| compound | space group | case | functional | remark | result |
|---|---|---|---|---|---|
| Hf4GaSnN2 | P-6m2 | - | HSE06 | - | density of states within about 0.2 eV of the Fermi energy 0.320 states/eV per atom |
| Mn5Rh | No. 189 | (10-10) facet, d_slab = 11.3 Å | HSE06 | - | density of states within about 0.2 eV of the Fermi energy 0.757 states/eV per atom |
| Sr2PbGe2 | No. 65 | (100) facet, d_slab = 8.1 Å | r2SCAN+rVV10 | - | density of states within about 0.2 eV of the Fermi energy 0.680 states/eV per atom |
| RhPt | No. 141 | (110) facet, d_slab = 5.4 Å | rev-vdW-DF2 | - | density of states within about 0.2 eV of the Fermi energy 2.089 states/eV per atom |
| BaGa2Ge2 | No. 139 | (100) facet, d_slab = 4.5 Å | r2SCAN+D3(BJ)-ATM | - | density of states within about 0.2 eV of the Fermi energy 0.224 states/eV per atom |
| orthorhombic iridium monosilicide | - | - | r2SCAN+SOC | - | density of states within about 0.2 eV of the Fermi energy 0.404 states/eV per atom |
| vanadium | No. 229 | (111) facet, d_slab = 12.0 Å | LDA | - | density of states within about 0.2 eV of the Fermi energy 1.645 states/eV per atom |
| Ir2Co | C2/m | (100) surface, 9.3 Å film | BLYP | - | density of states within about 0.2 eV of the Fermi energy 1.451 states/eV per atom; spin polarization around the Fermi energy -14.59 %; maximum site-projected spin moment 1.572 Bohr magnetons |
| tungsten digermanide | No. 139 | (101) facet, d_slab = 12.3 Å | HSE06 | - | density of states within about 0.2 eV of the Fermi energy 0.323 states/eV per atom |
| Sr6Pt2Au | No. 162 | - | SOGGA | - | density of states within about 0.2 eV of the Fermi energy 0.503 states/eV per atom |
| Ti2Te | No. 12 | (001) facet, d_slab = 9.4 Å | v2-sregTM | doubtful: the average over energy may be far from the value at the Fermi level itself, and can even change the other way | density of states within about 0.2 eV of the Fermi energy 1.125 states/eV per atom |
| Au3InAl | No. 11 | - | PBEsol | - | density of states within about 0.2 eV of the Fermi energy 0.274 states/eV per atom; G_Hill 19.49 GPa; Hill-averaged Young's modulus 55.11 GPa; Poisson's ratio (Voigt–Reuss–Hill average) 0.413; speed of sound (longitudinal, polycrystalline) 3.175 km s⁻¹; polycrystalline transverse sound velocity 1.220 km s⁻¹ |